DFT results

We ran DFT (r2SCAN) on Ca$_2$N$_2$F (space group C2/c) (at 600 kelvin) and found that its phonon frequency below which 50% of the heat is carried for a grain size of 100 nm is 97 cm⁻¹ and its phonon frequency below which 90% of the heat is carried for a grain size of 100 nm is 223 cm⁻¹.

We ran r2SCAN+rVV10 on CdIn2Se4 (space group P-42m) (at 600 K) and found that its phonon frequency below which 50% of the heat is carried for a grain size of 100 nm is 37 cm⁻¹ and its phonon frequency below which 90% of the heat is carried for a grain size of 100 nm is 74 cm⁻¹.

We ran r2SCAN+U on MgMnO$_2$ (space group R$\bar{3}$m) (at 600 kelvin) and found that its phonon frequency below which 50% of the heat is carried for a grain size of 100 nm is 151 cm⁻¹ and its phonon frequency below which 90% of the heat is carried for a grain size of 100 nm is 366 cm⁻¹.

We ran DFT (r2SCAN) on CaAlAsO (space group P6$_3$mc) (at 300 kelvin) and found that its phonon frequency below which 50% of the heat is carried for a grain size of 100 nm is 99 cm⁻¹ and its phonon frequency below which 90% of the heat is carried for a grain size of 100 nm is 186 cm⁻¹.

When BaMg$_2$P$_2$ (space group P$\bar{3}$m1) (at 300 kelvin) is calculated with r2SCAN+rVV10, the phonon frequency below which 50% of the heat is carried for a grain size of 100 nm is 88 cm⁻¹ and the phonon frequency below which 90% of the heat is carried for a grain size of 100 nm is 214 cm⁻¹.

We ran r2SCAN+rVV10 on AgMg$_2$InSe$_4$ (space group I$\bar{4}$2m) (at 300 kelvin) and found that its phonon frequency below which 50% of the heat is carried for a grain size of 100 nm is 47 cm⁻¹ and its phonon frequency below which 90% of the heat is carried for a grain size of 100 nm is 103 cm⁻¹.

When As$_{2}$LaO$_{2}$YZn$_{2}$ (space group P4mm) (at 300 kelvin) is calculated with DFT (r2SCAN), the phonon frequency below which 50% of the heat is carried for a grain size of 100 nm is 76 cm⁻¹ and the phonon frequency below which 90% of the heat is carried for a grain size of 100 nm is 379 cm⁻¹.

We ran r2SCAN+rVV10 on demicheleite-(Cl) (BiSCl) (space group Pnma) (at 300 K) and found that its phonon frequency below which 50% of the heat is carried for a grain size of 100 nm is 37 cm⁻¹ and its phonon frequency below which 90% of the heat is carried for a grain size of 100 nm is 107 cm⁻¹.

We ran DFT (r2SCAN) on alpha-yttrium sulfofluoride (space group P4/nmm) (at 300 kelvin) and found that its phonon frequency below which 50% of the heat is carried for a grain size of 100 nm is 110 cm⁻¹ and its phonon frequency below which 90% of the heat is carried for a grain size of 100 nm is 253 cm⁻¹.

We ran DFT (r2SCAN) on Mg2GaCr3S8 (space group R-3m) (at 300 K) and found that its phonon frequency below which 50% of the heat is carried for a grain size of 100 nm is 75 cm⁻¹ and its phonon frequency below which 90% of the heat is carried for a grain size of 100 nm is 229 cm⁻¹.

We ran r2SCAN+U on iron(III) oxyfluoride (space group Pmn2$_1$) (at 600 kelvin) and found that its phonon frequency below which 50% of the heat is carried for a grain size of 100 nm is 124 cm⁻¹ and its phonon frequency below which 90% of the heat is carried for a grain size of 100 nm is 378 cm⁻¹.

When MnIn2TiO6 (space group R3) (at 600 K) is calculated with r2SCAN+U, the phonon frequency below which 50% of the heat is carried for a grain size of 100 nm is 73 cm⁻¹ and the phonon frequency below which 90% of the heat is carried for a grain size of 100 nm is 173 cm⁻¹.

When KSmPdO$_3$ (space group C2/m) (at 300 kelvin) is calculated with DFT (r2SCAN), the phonon frequency below which 50% of the heat is carried for a grain size of 100 nm is 68 cm⁻¹ and the phonon frequency below which 90% of the heat is carried for a grain size of 100 nm is 326 cm⁻¹.

When EuBi$_2$O$_4$I (space group P4/mmm) (at 600 kelvin) is calculated with DFT (r2SCAN), the phonon frequency below which 50% of the heat is carried for a grain size of 100 nm is 73 cm⁻¹ and the phonon frequency below which 90% of the heat is carried for a grain size of 100 nm is 317 cm⁻¹.

We ran DFT (r2SCAN) on AlSnSbO$_6$ (space group P$\bar{3}$1c) (at 300 kelvin) and found that its phonon frequency below which 50% of the heat is carried for a grain size of 100 nm is 124 cm⁻¹ and its phonon frequency below which 90% of the heat is carried for a grain size of 100 nm is 295 cm⁻¹.

We ran DFT (r2SCAN) on Zn$_2$Sn$_3$O$_8$ (space group C2/m) (at 300 kelvin) and found that its phonon frequency below which 50% of the heat is carried for a grain size of 100 nm is 80 cm⁻¹ and its phonon frequency below which 90% of the heat is carried for a grain size of 100 nm is 197 cm⁻¹.

When BaSr$_2$CuF$_8$ (space group P$\bar{1}$) (at 300 kelvin) is calculated with DFT (r2SCAN), the phonon frequency below which 50% of the heat is carried for a grain size of 100 nm is 50 cm⁻¹ and the phonon frequency below which 90% of the heat is carried for a grain size of 100 nm is 196 cm⁻¹.

We ran r2SCAN+U on Zn$_2$FeAl$_3$O$_8$ (space group R$\bar{3}$m) (at 600 kelvin) and found that its phonon frequency below which 50% of the heat is carried for a grain size of 100 nm is 118 cm⁻¹ and its phonon frequency below which 90% of the heat is carried for a grain size of 100 nm is 320 cm⁻¹.

When BaSrMnS3 (space group Pnma) (at 600 K) is calculated with r2SCAN+rVV10, the phonon frequency below which 50% of the heat is carried for a grain size of 100 nm is 49 cm⁻¹ and the phonon frequency below which 90% of the heat is carried for a grain size of 100 nm is 122 cm⁻¹.

When helvine (Be$_3$Mn$_4$Si$_3$O$_{12}$S) (at 300 kelvin) is calculated with r2SCAN+U, the phonon frequency below which 50% of the heat is carried for a grain size of 100 nm is 80 cm⁻¹ and the phonon frequency below which 90% of the heat is carried for a grain size of 100 nm is 191 cm⁻¹.

We ran DFT (r2SCAN) on cubic antiperovskite Ca$_3$SbN (at 300 kelvin) and found that its phonon frequency below which 50% of the heat is carried for a grain size of 100 nm is 117 cm⁻¹ and its phonon frequency below which 90% of the heat is carried for a grain size of 100 nm is 308 cm⁻¹.

When β-oxovanadium(V) phosphate (at 600 kelvin) is calculated with DFT (r2SCAN), the phonon frequency below which 50% of the heat is carried for a grain size of 100 nm is 91 cm⁻¹ and the phonon frequency below which 90% of the heat is carried for a grain size of 100 nm is 445 cm⁻¹.

We ran DFT (r2SCAN) on Li$_4$Be$_3$(PO$_4$)$_3$Br sodalite (at 600 kelvin) and found that its phonon frequency below which 50% of the heat is carried for a grain size of 100 nm is 104 cm⁻¹ and its phonon frequency below which 90% of the heat is carried for a grain size of 100 nm is 269 cm⁻¹.

We ran r2SCAN+rVV10 on CsPaOS2 (space group P2_1/m) (T = 300 K) and found that its phonon frequency below which 50% of the heat is carried for a grain size of 100 nm is 42 cm⁻¹ and its phonon frequency below which 90% of the heat is carried for a grain size of 100 nm is 223 cm⁻¹.

When MgAlO(PO$_4$) (space group P2$_1$/c) (at 300 kelvin) is calculated with DFT (r2SCAN), the phonon frequency below which 50% of the heat is carried for a grain size of 100 nm is 94 cm⁻¹ and the phonon frequency below which 90% of the heat is carried for a grain size of 100 nm is 264 cm⁻¹.

When RbMn$_2$Cl$_5$ (space group Cmcm) (at 300 kelvin) is calculated with r2SCAN+U+rVV10, the phonon frequency below which 50% of the heat is carried for a grain size of 100 nm is 41 cm⁻¹ and the phonon frequency below which 90% of the heat is carried for a grain size of 100 nm is 127 cm⁻¹.

We ran r2SCAN+U on CrMoO$_3$ (space group R$\bar{3}$) (at 300 kelvin) and found that its phonon frequency below which 50% of the heat is carried for a grain size of 100 nm is 115 cm⁻¹ and its phonon frequency below which 90% of the heat is carried for a grain size of 100 nm is 247 cm⁻¹.

We ran DFT (r2SCAN) on ZnInCrSe$_4$ (space group Imma) (at 300 kelvin) and found that its phonon frequency below which 50% of the heat is carried for a grain size of 100 nm is 46 cm⁻¹ and its phonon frequency below which 90% of the heat is carried for a grain size of 100 nm is 142 cm⁻¹.

We ran r2SCAN+rVV10 on AgZnTe$_2$ (space group I$\bar{4}$2d) (at 300 kelvin) and found that its phonon frequency below which 50% of the heat is carried for a grain size of 100 nm is 29 cm⁻¹ and its phonon frequency below which 90% of the heat is carried for a grain size of 100 nm is 86 cm⁻¹.

We ran r2SCAN+U on YTiO$_3$ (space group Cc) (at 600 kelvin) and found that its phonon frequency below which 50% of the heat is carried for a grain size of 100 nm is 72 cm⁻¹ and its phonon frequency below which 90% of the heat is carried for a grain size of 100 nm is 208 cm⁻¹.

When CeEr$_3$S$_6$ (space group P2$_1$/m) (at 600 kelvin) is calculated with DFT (r2SCAN), the phonon frequency below which 50% of the heat is carried for a grain size of 100 nm is 52 cm⁻¹ and the phonon frequency below which 90% of the heat is carried for a grain size of 100 nm is 109 cm⁻¹.

We ran DFT (r2SCAN) on Ruddlesden-Popper SrLa$_2$Al$_2$O$_7$ (at 300 kelvin) and found that its phonon frequency below which 50% of the heat is carried for a grain size of 100 nm is 133 cm⁻¹ and its phonon frequency below which 90% of the heat is carried for a grain size of 100 nm is 448 cm⁻¹.